DFT results

hexagonal Ni₂Pt₃Ba in P6/mmm, No. 191, neutral vacancy on the Ba sublattice (V_Ba), supercell of 36 atoms by SOGGA11 => density of states within about 0.4 eV of the Fermi energy 1.343 states/eV per atom